Computed values

pyrite-type ruthenium disulphide
functional: GLLB-SC
electron effective mass: 0.43 m_0

H₂CdGeO₄ in No. 6, (001) plane strained biaxially by -1%
functional: PBEsol
electron effective mass: 0.26 m_0

tristrontium tungstate in No. 148, fixed Ca₃WO₆ cell
functional: WC
electron effective mass: 1.18 m_0

Ba₂SiGeF₁₂ in No. 12
functional: BLYP
electron effective mass: 1.14 m_0

KLaZr2O6 in Pmma, +0.75% biaxial strain in the (001) plane
functional: PBE
remark: doubtful
electron effective mass: 0.73 m_0

BaCaSn₂O₆ in No. 38
functional: TPSS
electron effective mass: 0.19 m_0

BiAlO₃ in No. 160, (0001) plane strained biaxially by -1.5%
functional: PBEsol
electron effective mass: 0.29 m_0

NaLi₃H₄ in No. 47, (100) plane strained biaxially by +1.5%
functional: mBJ
electron effective mass: 0.54 m_0